Q: What does TASK give for an As vacancy with added H near the interface of Al2O3 on In-terminated InAs(001) (2.0 Å into the InAs from interface 1, the upper cation-terminated (001) face of InAs against Al2O3) (remark: one site in one model; the passivant doesn't stay bonded at the defect; includes a wider rearrangement of the stack; its depth differs with its charge; the same calculation in HSE06 missed its lab check)?
A: The E(+2/-2) − EV, with EV of InAs is 0.41 eV.

Task: estimate the r2SCAN meta-GGA result for a single As vacancy near where HfO₂ meets the In-terminated (001) face of InAs (1.9 Å into the InAs from interface 1, the upper cation-terminated (001) face of InAs against HfO2, at a site bonded to 4 In) (remark: one site in one model; one charge is only metastable; the same calculation in HSE06 missed its lab check).
Answer: E(+3/+2) − EV, with EV of InAs 0.05 eV